Simulation summary

a free-standing (101) slab of tetragonal (P42/nmc) Hf0.5Zr0.5O2 with 5 cation layers (indexed on a 3.6 × 3.6 × 5.2 Å cell, Hf and Zr in alternate planes, with 3 H2O taken up on each face per 45 Å² cell) was studied in r2SCAN+rVV10 (remark: not checked against measurements; it may have no barrier to the lower form; only metastable), where its energy above the lowest structure found for this film equals 25 meV per cation.